DFT results

One impact of a neutral 75 eV Ar atom on fluorinated m-HfO2(-111) (18.3 F/nm²) (along the normal, straight-in line passing 1.14 Å from F (z = +1.0 Å) and 1.30 Å from Hf (z = −0.5 Å), z from the top, slab at 0 K) was studied in r²SCAN molecular dynamics (remark: not checked against measurements; a longer run might end differently; one trajectory, not a mean), where its relaxed Ar depth below the highest host atom (negative above), for the Ar that stays equals -3.0 Å, its distance from the Ar that stays to the nearest F atom (after relaxing) equals 3.32 Å, its count of broken slab bonds among the remaining atoms after relaxation equals 7 and its N_new, new bonds in the slab between remaining atoms after relaxing equals 8.